Simulation summary

compound & space group & case & method & remark & result \\
\hline
SnSi5 & P-3m1 & - & DFT-r2SCAN & - & heat of formation 0.1 eV/atom \\
Ru$_{3}$O$_{4}$ & P$\bar{1}$ & - & DFT-r2SCAN & - & largest atomic magnetic moment 0.77 μ_B; magnetisation μ$_{0M}$ 0.02 T; modulus of the electron spin polarization P(E$_{F}$) 8 % \\
BaPbCr2O5 & P1 & - & r²SCAN+U & - & crystal density 6.51 g/cm³; E$_{hull}$ (compound itself excluded from the hull) 76 meV per atom \\
ScHf2TiFe4Sn4 & Pm & j: 0.7, double counting: fixed, bands: r2scan, kelvin: 600 & r²SCAN+DMFT at 600 K with J = 0.7 eV and a fixed double counting, paramagnetic & - & DMFT bandgap E$_{g}$ in the PM phase 0.0 eV; DMFT long-time local moment along one axis in the paramagnetic state, maximum over sites 0.97 μ_B; largest instantaneous local magnetic moment along one axis from DMFT 1.96 μ_B \\
Ga$_{3}$Ge$_{2}$ & R$\bar{3}$m & - & DFT-r2SCAN & - & cell volume per atom 21 Å^3/atom \\
beta-quartz-type aluminum phosphate & - & - & DFT-r2SCAN & - & net magnetic moment μ 0.0 Bohr magnetons per atom \\
Ni$_{2}$Se$_{3}$ & P6$_{3}$/mmc & - & r²SCAN+rVV10 & the magnetic order is undecided & net magnetic moment μ 0.0 Bohr magnetons per atom \\
CaAg$_{2}$HfO$_{4}$ & Pbcn & - & PET-MAD, harmonic, on a structure that the potential relaxed and DFT didn't & - & lowest Γ-point optical phonon frequency from a machine-learned potential (negative if imaginary) 26 cm^-1; highest Γ-point phonon frequency without LO-TO splitting (machine-learning potential) 728 cm^-1; phonon ω$_{min}$ over cell-doubling q (ML potential, < 0 if imaginary) 16 cm^-1; largest imaginary phonon frequency from a machine-learning potential (given as negative, 0 if none) 0 cm^-1; maximum phonon frequency (machine-learning potential) 728 cm^-1; mean phonon frequency ⟨ω⟩ (MLIP) 294 cm^-1 \\
BaMoAgP$_{3}$ & P$\bar{1}$ & - & DFT-r2SCAN & - & cell volume per atom 21 Å^3/atom \\
FeCo$_{3}$ & P4/mmm & - & DFT-r2SCAN & - & crystal density 8.63 g/cm³; E$_{hull}$ (compound itself excluded from the hull) 14 meV per atom; cohesive energy of the solid 4.81 eV/atom; electronic DOS g(E$_{F}$) 0.72 per eV per atom \\
BaB$_{2}$C$_{4}$ & P$\bar{6}$ & - & DFT-r2SCAN & - & cell volume per atom 13 Å^3/atom \\
LiV$_{2}$Mo$_{4}$N$_{8}$ & Pbam & double counting: following, bands: r2scan, kelvin: 600 & r²SCAN+DMFT at 600 K, paramagnetic & - & DMFT bandgap E$_{g}$ in the PM phase 0.0 eV; largest instantaneous local magnetic moment along one axis from DMFT 1.82 μ_B \\